First-principles data

| formula | space group | case | experimental value | theory | remark | result |
|---|---|---|---|---|---|---|
| orthorhombic Sc2IrPd3Si4 | C222, no. 21 | nickel incorporated on the palladium sublattice (4-fold site), 1 in every 9 substituted | - | r²SCAN | - | substitutional energy -0.01 eV |
| monoclinic Pd7Au3 | C2/m, no. 12 | (110)-oriented surface, 7.6 Å slab | - | optB88-vdW | - | work function 5.25 eV |
| TaMoB | - | (001)-cut slab, ~8 Å thick, indexed on the ordered crystal's axes | - | HSE | - | work function 3.77 eV |
| Sc3Rh2 | P-3m1 | - | - | r²SCAN | - | near-Fermi-level density of states (DOS, window half-width ≈ 0.2 eV) 0.704 states/eV per atom |
| rhombohedral SnGe8C | R3m, no. 160 | (11-20)-oriented surface, 5.9 Å slab | - | PET-MAD-S 1.6 (machine-learned potential) | - | surface formation energy 0.74 J m⁻² |
| rhombohedral SmCsSe2 | R-3m, no. 166 | - | - | HSE | - | near-Fermi-level density of states (DOS, window half-width ≈ 0.4 eV) 0.646 states/eV per atom; DOS spin polarization near E_F 82.82 %; largest local spin magnetic moment μ_spin 5.411 μ_B |
| CaMgCu | P31m | neutral Ca interstitial, 27-atom cell, from the pure elements | - | PET-OMat-S (machine-learned potential) | doubtful: a label or description may not fit the structure that was computed | defect formation enthalpy ΔH_f 2.37 eV |
| Pd6Cu5Ge | - | (010) film, about 13 Å thick (on the ordered crystal's own axes), with Pt for the outermost Cu | - | GGA-PBEsol | - | mean distance to the closest neighbouring atom 2.546 Å; z_max − z_min of the atomic positions 11.09 Å; separation between a replacement atom and the closest atom in the rest of the thin film 2.580 Å |
| orthorhombic GeCu2O4 | Fddd, no. 70 | palladium incorporated on the copper sublattice, 1 in every 8 substituted | - | HSE | - | theoretical widest gap in the density of states around E_F 2.879 eV; theoretical gap between the highest occupied and lowest unoccupied levels 2.879 eV; total spin moment per cell 1 μ_B; largest local spin magnetic moment μ_spin 0.763 μ_B |
| monoclinic Sr6GeN2 | C2/m, no. 12 | - | - | GGA-PBEsol | - | near-Fermi-level density of states (DOS, window half-width ≈ 0.2 eV) 0.566 states/eV per atom; arithmetic mean of the Voigt and Reuss shear moduli 17.77 GPa; E_VRH 44.89 GPa; polycrystalline Poisson's ratio ν (Hill average) 0.263; longitudinal sound velocity v_l (polycrystalline) 3.825 km/s; aggregate shear-wave velocity V_S 2.169 km/s |
| tetragonal La2NiAl4Ge2 | I4/mmm, no. 139 | (100)-oriented surface, 8.5 Å slab | - | PET-OMat-S (machine-learned potential) | - | surface formation energy 0.96 J m⁻² |
| Rb2TiBr4I2 | C2/m | - | - | N12-SX | - | theoretical bandgap energy 2.32 eV |
| monoclinic As2PTe3 | Cm, no. 8 | - | - | r2SCAN+D3(BJ) | - | density ρ 5.973 g/cm³; mean distance to the closest neighbouring atom 2.635 Å; lattice parameter a 46.67 Å; unit-cell parameter b 3.954 Å; unit-cell parameter c 6.848 Å; β (conventional cell) 97.19 deg |
| Hf5Al2N3 | R-3m | neutral N vacancy (site 1 of 2), 40-atom cell, from the pure elements | - | r²SCAN | - | defect formation enthalpy ΔH_f 4.75 eV |
| monoclinic gallium(III) sulfide | - | gold incorporated on the gallium sublattice (site 1 of 2), 1 in every 24 substituted | undoped Ga2S3 (Cc): band gap 3.2 eV | PBE0 | - | theoretical widest gap in the density of states around E_F 2.285 eV |
| tetragonal Cs2IrFCl5 | I4mm, no. 107 | (100)-oriented surface, 7.1 Å slab | - | GGA-PBEsol | - | work function 5.80 eV |